Calculated properties

Within r2SCAN+rVV10//rev-vdW-DF2, AlH3(N(CH3)3) adsorbed on Al-terminated RuAl(100) precovered with 16.7 O per nm² (1.07 nm² cell) (remark: the same calculation in rev-vdW-DF2 missed its lab check on clean surfaces; the surface itself rearranges; the layer rearranges into a lower form than its reference; an adsorbed state may be short-lived; it may split as it lands; the layer has a lower arrangement that the search missed) is found to have an energy of adsorption (negative = exothermic) of -0.39 eV.